{"formula": "tungsten digermanide (WGe2)", "sg": "I4/mmm, No. 139", "case": "ε = +1.5% along [100], all other strain components zero", "xc": "r2SCAN+SOC", "density of states within about 0.2 eV of the Fermi energy [states/eV per atom]": 0.214, "Fermi velocity averaged over the Fermi surface [10⁵ m/s]": 4.401, "strain-induced change in total energy [meV per atom]": 3.531, "uniaxial normal stress (compression negative) [GPa]": 4.973}
{"formula": "intermetallic Rh2CuAl", "sg": "P4/mmm, No. 123", "xc": "HSEsol", "remark": "doubtful: differences from other cells or methods may come from unequal k-meshes, smearings or other settings; without LO-TO splitting", "highest phonon wavenumber at q = 0 (without LO–TO splitting) [cm-1]": 316}
{"formula": "CdZn4S4Te", "sg": "R3m, No. 160", "xc": "HSE06", "formation energy per atom [eV/atom]": -0.81}
{"formula": "cesium cadmium thallium chloride CsCdTlCl6", "sg": "P312, No. 149", "case": "ε_biax = -0.75% in the (0001) plane", "xc": "r2SCAN", "computed bandgap [eV]": 2.91}
{"formula": "L12 TaRh3", "sg": "Pm-3m", "case": "+2.4% uniaxial strain along [001], other dimensions held", "xc": "HISS+SOC", "lowest zone-center optical phonon frequency (negative if imaginary) [cm-1]": 114.2}
{"formula": "magnesium mercury selenide Mg3HgSe4", "sg": "Cmmm, No. 65", "xc": "mBJ", "computed bandgap [eV]": 0.43}
{"formula": "wurtzite magnesium selenide", "case": "ε = +2.25% along [1-100], all other strain components zero", "xc": "PET-OMat-S+D3(BJ) (machine-learned potential)", "remark": "without LO-TO splitting", "highest phonon wavenumber at q = 0 (without LO–TO splitting) [cm-1]": 286}
{"formula": "cesium potassium sulfide CsK3S2", "sg": "P-4m2, No. 115", "xc": "r2SCAN", "harmonic mean of the directional hole effective masses [m_0]": 2.305}
{"formula": "intermetallic Ag3InAl6", "sg": "P-3m1, No. 164", "xc": "PBEsol", "computed bandgap [eV]": 0.00}
{"formula": "Na5CuO2Te", "sg": "P4/mmm, No. 123", "xc": "PBEsol", "polarization-averaged long-wavelength refractive index": 1.994}
{"formula": "GaAl2BP4", "sg": "R3m, No. 160", "case": "ε_biax = +1.2% in the (0001) plane", "xc": "r2SCAN", "remark": "doubtful", "average ε_∞": 8.710, "polarization-averaged long-wavelength refractive index": 2.951}
{"formula": "AsCl2Br", "sg": "P1", "xc": "HLE17", "remark": "doubtful", "harmonic mean of the directional hole effective masses [m_0]": 2.058}
{"formula": "intermetallic TiTaCr4", "sg": "F-43m, No. 216", "case": "ε_biax = +2% in the (110) plane", "xc": "HSE06", "density of states within about 0.2 eV of the Fermi energy [states/eV per atom]": 0.411, "strain-induced change in total energy [meV per atom]": 11.17, "mean in-plane normal stress in the tension-positive convention [GPa]": 6.786}
{"formula": "intermetallic ZrInSn2", "sg": "P4/mmm, No. 123", "xc": "optB88-vdW", "density of states within about 0.2 eV of the Fermi energy [states/eV per atom]": 0.724, "Fermi velocity averaged over the Fermi surface [10⁵ m/s]": 5.338}
{"formula": "L10 MgIn", "xc": "MACE-MPA-0 (machine-learned potential)", "lowest zone-center optical phonon frequency (negative if imaginary) [cm-1]": 128.2}
{"formula": "intermetallic V3Nb3Ir2", "sg": "R32, No. 155", "xc": "PBEsol", "phonon-limited basal-plane resistivity at 300 K [μΩ·cm]": 37.15, "phonon contribution to the c-axis resistivity at 300 K [μΩ·cm]": 36.27, "e-ph coupling constant": 0.497, "electron mean free path at 300 K [nm]": 3.906}
{"formula": "La4Te3SeCl4", "sg": "Fmm2", "xc": "rVV10", "atomic volume [Å^3/atom]": 36.1}
{"formula": "platinum aluminum germanide PtAl4Ge", "sg": "P4/mmm, No. 123", "xc": "HSE12s", "K_0 [GPa]": 106}
{"formula": "SiGe", "sg": "P2_1, No. 4", "case": "ε = -3% along [100], all other strain components zero", "xc": "r2SCAN", "strain-induced change in total energy [meV per atom]": 11.46, "uniaxial normal stress (compression negative) [GPa]": -6.413}
{"formula": "Y3SiC", "sg": "Pm-3m, No. 221", "xc": "PBEsol", "density ρ [g/cm^3]": 4.763, "mean nearest-neighbour distance [Å]": 2.570, "lattice parameter a [Å]": 4.747, "average Y-site bond length (2 nearest neighbors) [Å]": 2.374}
{"formula": "BaMg2P2O8", "sg": "R-3, No. 148", "xc": "SevenNet-0 (machine-learned potential)", "formation energy per atom [eV/atom]": -2.77}
{"formula": "intermetallic Pd7Cd", "sg": "Fm-3m, No. 225", "xc": "PBEsol", "remark": "without LO-TO splitting", "highest phonon wavenumber at q = 0 (without LO–TO splitting) [cm-1]": 229}
{"formula": "Ta2WMo3", "sg": "P4/mmm", "xc": "LDA", "density of states within about 0.2 eV of the Fermi energy [states/eV per atom]": 0.485}
{"formula": "Cu3NbSe3Te", "sg": "R3m", "xc": "PET-OMAD-S+D3(BJ) (machine-learned potential)", "K_0 [GPa]": 44}